First-principles data

At the DFT (PBEsol) level, a neutral Cd-site vacancy in ZnCdTe₂ (P4̄m2, #115) (32-atom supercell) shows a mean radial displacement of the defect's first coordination shell (positive outward) of -0.292 Å and a maximum displacement of a host atom from its unrelaxed position of 0.303 Å.

According to DFT (PBEsol), the Cd₂Pb₃Te₅(100) surface (C2/m, #12) (6.4 Å thick film) has an IP of 4.71 eV.

At the DFT (PBE) level, Cd₄HfSrSb₄ (P2/m, #10) shows a density of electronic states g(E) within roughly 0.4 eV on either side of the Fermi level of 0.376 states/eV per atom.

According to PBE+D3(BJ), Mo₄S₃Se₂Te₃ (P3m1, #156) has a compression modulus of 57 GPa.

According to DFT (PBEsol), an Ag-for-Zn substitution (site 3 of 3) in Zn₅Mg₃Te₈ (Pmm2, #25) (1 out of 10) (remark: doubtful) has a total spin moment per cell of 0.321 μ_B and a highest spin moment of any atom of 0.037 μ_B.

At the DFT (PBEsol) level, a 2D slab of SnGeBi₂Sb₂Te₈ shows an average nearest-neighbor distance ⟨dNN⟩ of 2.957 Å, a separation of the outermost nuclei along the surface normal of 11.18 Å, an a-axis length of 4.261 Å, a unit-cell edge length b of 7.394 Å, a mean separation ⟨d⟩ between germanium and its 3 closest neighbors of 2.790 Å and a mean separation ⟨d⟩ between tin and its 3 closest neighbors of 2.949 Å.

According to MACE-MPA-0+D3(BJ) (machine-learned potential), the LaSO(110) surface (Cmce, #64) (10.7 Å thick film) has a surface energy σ of 1.22 J/m2.

At the PET-OMat-S (machine-learned potential) level, the In₃As₂Sb(100) surface (I4̄m2, #119) (4.4 Å thick film) shows a surface energy σ of 0.34 J/m2.

According to DFT (PBEsol), ZrHfCs₄Br₁₂ (R3̄m, #166) has a volume per atom of 34.9 Å3/atom.

At the HSE06@PBE level, orthorhombic CaH₂ shows a calculated band-gap energy of 4.14 eV.

At the PET-OMat-S (machine-learned potential) level, a neutral Mo-site vacancy in MoVN₂ (P3̄m1, #164) (pure-element reservoirs, 36-atom supercell) shows a defect formation energy of 1.50 eV.

At the MACE-MPA-0 (machine-learned potential) level, NbMo3Co8 (P-4m2) shows a formation enthalpy of -0.01 eV atom⁻¹.

According to DFT (PBEsol), the zincblende MgSe(110) surface (16.8 Å thick film) has an IP of 6.30 eV.

According to DFT (PBEsol), the GeSiN₂O(010) surface (Cm, #8) (4.5 Å thick film) has a surface energy σ of 2.14 J/m2.

At the mBJ level, a C-for-N substitution (site 2 of 2) in phenacite-type Ge₃N₄ (1 out of 16) shows a total spin moment per cell of 1 μ_B and a highest spin moment of any atom of 0.439 μ_B.

According to revPBE, neutral interstitial H in Au₂La (Imma, #74) (24-atom supercell) has a density of electronic states g(E) within roughly 0.4 eV on either side of the Fermi level of 0.687 states/eV per atom.